crystal  space group  theory  remark  formation energy [eV atom⁻¹]
Zr2VCu3  #123  r2SCAN+rVV10  doubtful: the cells may be in different spin or electronic states, so their differences needn't come from the stated change  0.05
Au2Cu3  #166  SevenNet-l3i5 (machine-learned potential)  -  0.04
Ru6HfGe4  #187  DFT-r2SCAN  -  -0.23
TiTa2NiSi4  #6  SevenNet-l3i5 (machine-learned potential)  -  -0.44
Ti2NiSi2  #127  DFT-HSE06  -  -0.79
TiSSe4O12  P-1  DFT-r2SCAN  -  -1.07
CaNiO2  P4/mmm  DFT-r2SCAN  -  -2.11
ordered Cs0.5Rb1.5PbSb2  #38  SCAN  doubtful: it includes the strain energy of another functional's geometry  -0.36